PBEsol ΔSCF on r2SCAN+rVV10 geometries gives a surface Ru atom (bonded to 9 Ru, and to N of the adsorbate; 0.1 Å above the adsorbate-free surface's top heavy atom) beside intact adsorbed NEt3 on Ru(0001) (clean surface) (surface coverage 0.99 nm⁻²) (remark: its lab check passed, but had no case like this) a Ru 3d5/2 core-level binding energy (CLBE, Fermi-level reference, aligned to one measured peak) of 279.79 eV and a Ru 3d5/2 BE shift from the substrate signal of -0.20 eV. PBEsol ΔSCF on r2SCAN+rVV10 geometries gives a surface Ru atom (bonded to 6 Al and 4 Ru, and to 2 Si of the adsorbate; 0.1 Å above the adsorbate-free surface's top heavy atom) beside reacted Si2Cl6 (split into Cl3Si2 (on Ru) and 3 × Cl (on Al and Ru)) on clean RuAl(110) slab (surface coverage 1.00 nm⁻²) (remark: its lab check passed, but had no case like this; its calibration, in a metal, may not carry over; other products may be lower) a Ru 3d5/2 core-level binding energy (CLBE, Fermi-level reference, aligned to one measured peak) of 279.29 eV.